DFT results

According to r2SCAN, a random alloy of LaRuPt (Fd-3m) has an E_form of -0.68 eV per atom.
According to r2SCAN, a random alloy of ScGa0.267Ge0.733 (Cmcm) has an E_form of -0.86 eV per atom.
As measured, SnTe (cubic, Fm-3m) has a formation enthalpy of -61 kJ/mol. According to r2SCAN+rVV10, tin monotelluride (Pnma) has an E_form of -0.27 eV per atom.
As measured, SnSO4 (Pnma) has a formation enthalpy of -887 kJ/mol (298.15 K). At the r2SCAN+rVV10 level, tin(II) sulfate (P-1) shows an E_form of -1.50 eV per atom.
According to r2SCAN, CuGe2As3 (Imm2) has an E_form of -0.06 eV per atom.
At the r2SCAN+rVV10 level, PbTe3 (lead telluride) (P4/mmm) shows an E_form of -0.18 eV per atom.
According to r2SCAN+rVV10, a random alloy of Mg0.5Cd0.5GeAs2 (I-42d) has an E_form of -0.24 eV per atom.
According to r2SCAN, a random alloy of Zn0.25Mn0.75Pd (P4/mmm) has an E_form of -0.55 eV per atom.
According to r2SCAN+rVV10, a random alloy of HfO0.074Se1.926 (P-3m1) (remark: The cell didn't keep the structure that is given, since its atoms moved up to 0.9 Å from their sites, so its values are those of a distorted form) has an E_form of -1.61 eV per atom.
According to r2SCAN+rVV10, a random alloy of Ge0.371Zn0.629Te (F-43m) (remark: The cell didn't keep the structure that is given, since its atoms moved up to 1.1 Å from their sites and it was strained by 12%, so its values are those of a distorted form) has an E_form of -0.24 eV per atom.
At the r2SCAN level, a random alloy of Sc1.25Ti3.75Ge4 (Pnma) shows an E_form of -0.74 eV per atom.
According to r2SCAN+U+rVV10, MnSn2Br6 (manganese tin bromide) (C2/m) has an E_form of -0.96 eV per atom.